Relaxed structures from a DFT study of these cases:
- a 2-atom Mn cluster on bare WC(0001), ending in W
- a single Mn adatom on bare WC(0001), ending in W
- a 3-atom Mn cluster on bare WC(0001), ending in W
- a 4-atom Mn cluster on bare WC(0001), ending in W
- a 5-atom Mn cluster on bare WC(0001), ending in W
- a 6-atom Mn cluster on bare WC(0001), ending in W

They can include metastable forms and reference structures, such as a clean host or a free molecule. Learned potentials proposed many of the starting structures, and made any amorphous part.

A slab (C36Mn6W48, net moment 7 μB), relaxed in RPBE with the first 36 atoms held:
90
Lattice="10.0706 0 0 -5.0353 8.7213 0 0 0 27" pbc="T T F"
W 0 0 2
W 5.035 0 2
W 2.518 1.454 2
W 7.553 1.454 2
W 0 2.907 2
W 5.035 2.907 2
W -2.518 4.361 2
W 2.518 4.361 2
W 0 5.814 2
W 5.035 5.814 2
W -2.518 7.268 2
W 2.518 7.268 2
C 1.678 0 3.416
C 6.714 0 3.416
C -0.839 1.454 3.416
C 4.196 1.454 3.416
C 1.678 2.907 3.416
C 6.714 2.907 3.416
C -0.839 4.361 3.416
C 4.196 4.361 3.416
C -3.357 5.814 3.416
C 1.678 5.814 3.416
C -0.839 7.268 3.416
C 4.196 7.268 3.416
W 0 0 4.833
W 5.035 0 4.833
W 2.518 1.454 4.833
W 7.553 1.454 4.833
W 0 2.907 4.833
W 5.035 2.907 4.833
W -2.518 4.361 4.833
W 2.518 4.361 4.833
W 0 5.814 4.833
W 5.035 5.814 4.833
W -2.518 7.268 4.833
W 2.518 7.268 4.833
C 1.678 -0.001 6.269
C 6.713 0.002 6.27
C 4.197 1.454 6.271
C 9.23 1.454 6.273
C 1.678 2.908 6.269
C 6.713 2.906 6.27
C -0.838 4.36 6.269
C 4.197 4.362 6.272
C -3.356 5.815 6.269
C 1.679 5.814 6.269
C -0.839 7.267 6.272
C 4.197 7.268 6.269
W 0 -0.001 7.704
W 5.037 0.001 7.704
W 2.52 1.454 7.703
W 7.556 1.454 7.709
W 0 2.908 7.704
W 5.037 2.906 7.704
W 2.518 4.361 7.702
W 7.552 4.359 7.701
W -0.001 5.817 7.702
W 5.034 5.812 7.702
W -2.517 7.268 7.702
W 2.517 7.27 7.701
C 1.68 -0.001 9.147
C 4.199 1.454 9.149
C 1.68 2.908 9.148
C -0.854 4.364 9.139
C 1.681 5.829 9.14
C 6.716 5.799 9.14
C 4.181 7.265 9.139
C 1.682 8.72 9.15
C 9.228 1.454 9.166
C 6.717 2.908 9.15
C 4.199 4.363 9.158
C -0.836 7.265 9.158
W 2.508 1.454 10.546
W 7.549 1.454 10.546
W -2.514 4.355 10.525
W 2.503 4.391 10.544
W 0.006 5.799 10.531
W 5.042 5.83 10.531
W -2.532 7.238 10.544
W 2.522 7.274 10.525
W -0.01 2.939 10.553
W 5.048 2.909 10.565
W 0.013 8.72 10.565
W 5.026 8.69 10.553
Mn -0.398 1.453 12.659
Mn 4.177 4.24 12.663
Mn -0.859 7.387 12.662
Mn 1.898 0.082 12.76
Mn 4.284 1.453 12.817
Mn 1.898 2.825 12.76

A slab (C36Mn6W48, net moment 4.9 μB), relaxed in PBEsol with the first 36 atoms held:
90
Lattice="10.0706 0 0 -5.0353 8.7213 0 0 0 27" pbc="T T F"
W 0 0 2
W 5.035 0 2
W 2.518 1.454 2
W 7.553 1.454 2
W 0 2.907 2
W 5.035 2.907 2
W -2.518 4.361 2
W 2.518 4.361 2
W 0 5.814 2
W 5.035 5.814 2
W -2.518 7.268 2
W 2.518 7.268 2
C 1.678 0 3.416
C 6.714 0 3.416
C -0.839 1.454 3.416
C 4.196 1.454 3.416
C 1.678 2.907 3.416
C 6.714 2.907 3.416
C -0.839 4.361 3.416
C 4.196 4.361 3.416
C -3.357 5.814 3.416
C 1.678 5.814 3.416
C -0.839 7.268 3.416
C 4.196 7.268 3.416
W 0 0 4.833
W 5.035 0 4.833
W 2.518 1.454 4.833
W 7.553 1.454 4.833
W 0 2.907 4.833
W 5.035 2.907 4.833
W -2.518 4.361 4.833
W 2.518 4.361 4.833
W 0 5.814 4.833
W 5.035 5.814 4.833
W -2.518 7.268 4.833
W 2.518 7.268 4.833
C 6.714 0.002 6.245
C 4.197 1.454 6.245
C 9.23 1.454 6.248
C 1.677 2.909 6.243
C 6.714 2.905 6.245
C -0.838 4.362 6.244
C 4.197 4.362 6.247
C -3.357 5.814 6.244
C 1.679 5.815 6.243
C -0.838 7.267 6.247
C 4.197 7.266 6.244
C -3.358 8.72 6.243
W 5.039 0.002 7.66
W 2.518 1.454 7.657
W 7.559 1.454 7.668
W -0.001 2.911 7.661
W 5.039 2.906 7.66
W 2.516 4.362 7.657
W 7.553 4.359 7.66
W -0.001 5.82 7.662
W 5.034 5.809 7.662
W -2.519 7.266 7.657
W 2.518 7.27 7.66
W 5.034 8.718 7.661
C 1.675 0 9.074
C 6.727 0.001 9.085
C -0.839 1.454 9.094
C 4.197 1.454 9.075
C 1.675 2.908 9.074
C 6.727 2.906 9.085
C -0.858 4.374 9.073
C 4.197 4.362 9.088
C 1.678 5.838 9.073
C 6.713 5.791 9.073
C -0.839 7.266 9.088
C 4.177 7.255 9.073
W -2.511 4.354 10.44
W 2.524 7.274 10.44
W 2.515 1.454 10.46
W 7.568 1.454 10.465
W -0.009 2.945 10.469
W 5.052 2.908 10.474
W 2.492 4.387 10.459
W 0.003 5.814 10.46
W 5.039 5.815 10.46
W -2.543 7.242 10.459
W 0.017 8.72 10.474
W 5.027 8.684 10.469
Mn -0.19 1.454 12.445
Mn 4.075 4.188 12.381
Mn -0.962 7.441 12.38
Mn 1.909 0.117 12.55
Mn 1.909 2.791 12.55
Mn 4.163 1.454 12.596

A slab (C36Mn6W48, net moment 14.4 μB), relaxed in RPBE with the first 36 atoms held:
90
Lattice="10.0706 0 0 -5.0353 8.7213 0 0 0 27" pbc="T T F"
W 0 0 2
W 5.035 0 2
W 2.518 1.454 2
W 7.553 1.454 2
W 0 2.907 2
W 5.035 2.907 2
W -2.518 4.361 2
W 2.518 4.361 2
W 0 5.814 2
W 5.035 5.814 2
W -2.518 7.268 2
W 2.518 7.268 2
C 1.678 0 3.416
C 6.714 0 3.416
C -0.839 1.454 3.416
C 4.196 1.454 3.416
C 1.678 2.907 3.416
C 6.714 2.907 3.416
C -0.839 4.361 3.416
C 4.196 4.361 3.416
C -3.357 5.814 3.416
C 1.678 5.814 3.416
C -0.839 7.268 3.416
C 4.196 7.268 3.416
W 0 0 4.833
W 5.035 0 4.833
W 2.518 1.454 4.833
W 7.553 1.454 4.833
W 0 2.907 4.833
W 5.035 2.907 4.833
W -2.518 4.361 4.833
W 2.518 4.361 4.833
W 0 5.814 4.833
W 5.035 5.814 4.833
W -2.518 7.268 4.833
W 2.518 7.268 4.833
C 1.679 0.002 6.273
C 6.714 0.001 6.27
C -0.84 1.453 6.272
C 4.196 1.454 6.272
C 1.679 2.907 6.27
C 6.714 2.906 6.273
C -0.84 4.361 6.269
C 4.196 4.36 6.271
C -3.355 5.814 6.27
C 1.679 5.814 6.27
C -0.84 7.268 6.269
C 4.196 7.268 6.271
W -0.002 0.002 7.705
W 2.516 1.451 7.707
W 7.551 1.456 7.707
W 0 2.908 7.702
W 5.034 2.906 7.705
W -2.517 4.361 7.702
W 2.518 4.359 7.702
W 0.003 5.814 7.7
W 5.036 5.814 7.7
W -2.517 7.267 7.702
W 2.518 7.269 7.702
W 0 8.72 7.702
C 4.197 1.449 9.144
C -0.838 1.458 9.144
C 1.671 2.912 9.148
C -0.833 4.36 9.143
C -3.345 5.814 9.149
C 1.669 5.814 9.14
C -0.833 7.268 9.143
C 1.671 8.717 9.148
C 1.677 0.007 9.163
C 6.713 2.901 9.163
C 4.19 4.359 9.153
C 4.19 7.27 9.153
W 5.037 0.001 10.524
W 7.556 1.429 10.539
W 2.52 1.478 10.539
W 0.002 2.906 10.524
W 2.491 4.375 10.538
W 0 5.814 10.522
W 5.039 5.814 10.529
W 2.491 7.254 10.538
W -0.008 0.023 10.565
W 5.027 2.885 10.566
W -2.488 4.348 10.56
W -2.488 7.281 10.56
Mn 6.65 3.066 12.725
Mn 4.305 4.41 12.684
Mn -3.246 5.814 12.683
Mn 4.301 7.221 12.681
Mn -3.422 8.561 12.726
Mn 5.361 5.822 14.606

A slab (C36Mn6W48, net moment 12.7 μB), relaxed in PBEsol with the first 36 atoms held:
90
Lattice="10.0706 0 0 -5.0353 8.7213 0 0 0 27" pbc="T T F"
W 0 0 2
W 5.035 0 2
W 2.518 1.454 2
W 7.553 1.454 2
W 0 2.907 2
W 5.035 2.907 2
W -2.518 4.361 2
W 2.518 4.361 2
W 0 5.814 2
W 5.035 5.814 2
W -2.518 7.268 2
W 2.518 7.268 2
C 1.678 0 3.416
C 6.714 0 3.416
C -0.839 1.454 3.416
C 4.196 1.454 3.416
C 1.678 2.907 3.416
C 6.714 2.907 3.416
C -0.839 4.361 3.416
C 4.196 4.361 3.416
C -3.357 5.814 3.416
C 1.678 5.814 3.416
C -0.839 7.268 3.416
C 4.196 7.268 3.416
W 0 0 4.833
W 5.035 0 4.833
W 2.518 1.454 4.833
W 7.553 1.454 4.833
W 0 2.907 4.833
W 5.035 2.907 4.833
W -2.518 4.361 4.833
W 2.518 4.361 4.833
W 0 5.814 4.833
W 5.035 5.814 4.833
W -2.518 7.268 4.833
W 2.518 7.268 4.833
C 1.678 0.003 6.248
C 6.714 0.001 6.246
C -0.84 1.453 6.247
C 4.195 1.454 6.247
C 1.679 2.907 6.246
C 6.714 2.905 6.248
C -0.839 4.361 6.245
C 4.194 4.36 6.246
C -3.355 5.814 6.245
C 1.679 5.814 6.246
C -0.839 7.268 6.245
C 4.194 7.269 6.246
W 5.036 -0.001 7.66
W 10.067 0.003 7.661
W 2.515 1.451 7.666
W 7.551 1.457 7.666
W 0.001 2.908 7.66
W 5.032 2.905 7.661
W -2.515 4.361 7.656
W 2.518 4.359 7.661
W 0.006 5.814 7.657
W 5.035 5.814 7.655
W -2.515 7.268 7.656
W 2.518 7.27 7.661
C 1.677 0.007 9.096
C 4.194 1.444 9.078
C -0.841 1.463 9.078
C 1.67 2.91 9.087
C 6.713 2.9 9.096
C -0.826 4.36 9.076
C 4.185 4.358 9.085
C -3.339 5.814 9.071
C 1.674 5.814 9.078
C -0.826 7.269 9.076
C 4.185 7.271 9.085
C 1.67 8.719 9.086
W 5.037 0.001 10.442
W 0.002 2.906 10.442
W 0 5.814 10.436
W 10.056 0.023 10.474
W 7.553 1.431 10.461
W 2.517 1.477 10.461
W 5.021 2.885 10.474
W -2.486 4.355 10.463
W 2.493 4.37 10.46
W 5.047 5.814 10.457
W -2.486 7.274 10.463
W 2.493 7.258 10.46
Mn 6.611 3.138 12.518
Mn 4.337 4.455 12.476
Mn -3.311 5.814 12.5
Mn 4.335 7.175 12.474
Mn -3.461 8.489 12.52
Mn 5.307 5.821 14.233
